r²SCAN+rVV10 predicts that the NbSe₃ (001)/BaSnO₃ (110) interface has a shortest distance across of 1.99 Å and an interface dipole of 0.0614 eV. r²SCAN+rVV10 predicts that the TaSb₂ (20-1)/PbClF (001) interface has a shortest distance across of 3.38 Å and an interface dipole of -0.0191 eV. r²SCAN+rVV10 gives the Ga₂Se₃ (010)/cubic C (110) interface, lattice match 2 a shortest distance across of 2.01 Å. r²SCAN+rVV10 gives the TiW (111) [bcc (111)]/LaCuOSe (100) interface a shortest distance across of 1.90 Å and an interface dipole of 0.334 eV. r²SCAN+rVV10 gives the ScSb (100)/AlTaO₄ (010) interface a shortest distance across of 2.21 Å and an interface dipole of 0.975 eV. r²SCAN+rVV10 gives the Ta₂GaC (0001)/Xe (111) interface a shortest distance across of 4.18 Å and an interface dipole of 0.488 eV. r²SCAN+rVV10 gives the CuAu₃ (100)/Ba₄As₂O (001) interface a shortest distance across of 2.27 Å and an interface dipole of 2.02 eV. r²SCAN+rVV10 predicts that the Au (110)/Sr₂SnS₄ (010) interface has a shortest distance across of 2.42 Å and an interface dipole of 1.09 eV. r²SCAN+rVV10 predicts that Fddd Sc2Te3(001) on Pn-3m Cu2O(110) has a shortest distance across of 2.00 Å. r²SCAN+rVV10 gives I41md TaP(101) on Imma Ca3GeO(110) a shortest distance across of 2.31 Å and an interface dipole of 1.46 eV. r²SCAN+rVV10 predicts that the NdS (100)/cubic BN (100) interface has a shortest distance across of 2.29 Å and an interface dipole of -4.39 eV. r²SCAN+rVV10 predicts that the TiB (101)/SrN₂O₆ (100) interface has a shortest distance across of 1.83 Å and an interface dipole of -0.648 eV. r²SCAN+rVV10 predicts that the Pd (110)/La₂Hf₂O₇ (110) interface has a shortest distance across of 2.02 Å and an interface dipole of 1.39 eV. r²SCAN+rVV10 gives Im-3m Na(100) on P42/mnm FeF2(110) a shortest distance across of 2.21 Å and an interface dipole of -1.56 eV. r²SCAN+rVV10 gives the Ag (100)/Cu₂WS₄ (001) interface a shortest distance across of 2.56 Å and an interface dipole of -0.278 eV. r²SCAN+rVV10 gives the BeTe (110)/trigonal SiO₂ (10-10) interface a shortest distance across of 1.49 Å.